Computed values

We ran r²SCAN on tetragonal SrCa2Zn in P4/mmm and found that its phonon-limited in-plane resistivity ρab at room temperature is 21.55 μΩ-cm, its 300 K lattice-scattering resistivity along c is 16.21 μΩ-cm, its λ is 0.239 and its electronic MFP λe (T = 300 K) is 10.03 nm.
When tetragonal Ba2CaAu in P4/mmm (in the Ba2SrAu lattice) is calculated with r²SCAN, the phonon-limited in-plane resistivity ρab at room temperature is 35.91 μΩ-cm, the 300 K lattice-scattering resistivity along c is 42.10 μΩ-cm, the λ is 0.343 and the electronic MFP λe (T = 300 K) is 7.025 nm.
When ScHfSnN in P63mc is calculated with r²SCAN, the phonon-limited in-plane resistivity ρab at room temperature is 15.73 μΩ-cm, the 300 K lattice-scattering resistivity along c is 36.22 μΩ-cm, the λ is 0.407 and the electronic MFP λe (T = 300 K) is 7.863 nm.
When tetragonal WRu3 in I4/mmm is calculated with r²SCAN, the phonon-limited in-plane resistivity ρab at room temperature is 15.08 μΩ-cm, the 300 K lattice-scattering resistivity along c is 13.31 μΩ-cm, the λ is 0.650 and the electronic MFP λe (T = 300 K) is 5.283 nm.
When hexagonal Ni6Ge2Si in P-6 is calculated with r²SCAN, the phonon-limited in-plane resistivity ρab at room temperature is 18.14 μΩ-cm, the 300 K lattice-scattering resistivity along c is 11.90 μΩ-cm, the λ is 0.218 and the electronic MFP λe (T = 300 K) is 11.17 nm.
When Y3CuZn2 in P-3m1 (on the lattice of Y3AuZn2) is calculated with r²SCAN, the phonon-limited in-plane resistivity ρab at room temperature is 60.81 μΩ-cm, the 300 K lattice-scattering resistivity along c is 76.92 μΩ-cm, the λ is 0.726 and the electronic MFP λe (T = 300 K) is 2.484 nm.
When tetragonal CaCo2BP in I4mm is calculated with r²SCAN, the phonon-limited in-plane resistivity ρab at room temperature is 19.09 μΩ-cm, the 300 K lattice-scattering resistivity along c is 13.83 μΩ-cm, the λ is 0.178 and the electronic MFP λe (T = 300 K) is 11.51 nm.
When Zr2AsP in R3m is calculated with GGA-PBEsol (remark: doubtful), the phonon-limited in-plane resistivity ρab at room temperature is 28.53 μΩ-cm, the 300 K lattice-scattering resistivity along c is 74.67 μΩ-cm, the λ is 0.086 and the electronic MFP λe (T = 300 K) is 18.02 nm.
We ran r²SCAN on tetragonal TaSi2C3 in I-4m2 and found that its phonon-limited in-plane resistivity ρab at room temperature is 65.31 μΩ-cm, its 300 K lattice-scattering resistivity along c is 200.2 μΩ-cm, its λ is 0.945 and its electronic MFP λe (T = 300 K) is 2.261 nm.
We ran r²SCAN on Hf2WIn in P4/mmm and found that its phonon-limited in-plane resistivity ρab at room temperature is 25.63 μΩ-cm, its 300 K lattice-scattering resistivity along c is 35.26 μΩ-cm, its λ is 0.425 and its electronic MFP λe (T = 300 K) is 6.840 nm.
We ran r²SCAN on tetragonal Ti3In2Al in P4/mmm (in the Sc3In2Al lattice) and found that its phonon-limited in-plane resistivity ρab at room temperature is 37.54 μΩ-cm, its 300 K lattice-scattering resistivity along c is 149.4 μΩ-cm, its λ is 0.417 and its electronic MFP λe (T = 300 K) is 3.231 nm.
We ran r²SCAN on trigonal Ti3C2N in P-3m1 and found that its phonon-limited in-plane resistivity ρab at room temperature is 11.03 μΩ-cm, its 300 K lattice-scattering resistivity along c is 16.74 μΩ-cm, its λ is 0.322 and its electronic MFP λe (T = 300 K) is 11.18 nm.